Computed values

At the HSE06 level, a F–Mg defect pair (F_O–Mg_Al) in sapphire (Al2O3) (charge +1, spin 1/2, about C1 symmetry, nucleus: O with 4 Al at 1.86 to 2.01 Å, 2.62 Å from the atom with the most spin) (remark: HSE06, which gave the structure, may spread the hole too far) shows a smallest-magnitude principal value of the ¹⁷O hyperfine tensor of 4.53 MHz, an intermediate-magnitude principal value of the ¹⁷O hyperfine tensor of 4.59 MHz, a largest-magnitude principal value of the ¹⁷O hyperfine tensor of -13.4 MHz and a core-polarization contribution to the ¹⁷O isotropic hyperfine coupling constant of 4.69 MHz.
At the HSE06 level, a C–Ti defect pair (C_O–Ti_Ga) in β-Ga2O3 (charge 0, spin 1/2, on the Ga site with 6 O at a mean 2.00 Å and the O site with 3 Ga at a mean 1.87 Å, about Cs symmetry, nucleus: O with 3 Ga at 1.84 to 1.95 Å, 2.68 Å from the atom with the most spin) (remark: this charge is never the stable one) shows a smallest-magnitude principal value of the ¹⁷O hyperfine tensor of -19.3 MHz, an intermediate-magnitude principal value of the ¹⁷O hyperfine tensor of -19.4 MHz, a largest-magnitude principal value of the ¹⁷O hyperfine tensor of -41.8 MHz and a core-polarization contribution to the ¹⁷O isotropic hyperfine coupling constant of 5.90 MHz.